Eu1 Hf1 O12 S3 [R3c] / r²SCAN / quadrupole coupling size (Hf): 220 MHz / highest NQR line (Hf): 47.1 MHz / field gradient Vzz (S): -4.02 ×10²¹ V/m² / field gradient's asymmetry (S): 0.39 / quadrupole coupling size (S): 6.75 MHz / highest NQR line (S): 3.46 MHz
SrCoPH [P4/nmm] / r²SCAN / quadrupole coupling size (Co): 29.1 MHz / highest NQR line (Co): 6.23 MHz / field gradient Vzz (P): -0.11 ×10²¹ V/m² / field gradient's asymmetry (P): 0.00 / field gradient Vzz (H): 0.04 ×10²¹ V/m² / field gradient's asymmetry (H): 0.00
Ga1 Na1 O5 Te1 [C2/c] / r²SCAN / quadrupole coupling size (Ga): 10.8 MHz / highest NQR line (Ga): 5.74 MHz / field gradient Vzz (Te): 11.7 ×10²¹ V/m² / field gradient's asymmetry (Te): 0.34
Al1 Au4 Ba2 In2 [I4/mmm] / r²SCAN / quadrupole coupling size (In): 2.61 MHz / highest NQR line (In): 0.436 MHz / field gradient Vzz (Al): 3.64 ×10²¹ V/m² / field gradient's asymmetry (Al): 0.00 / quadrupole coupling size (Al): 12.9 MHz / highest NQR line (Al): 3.88 MHz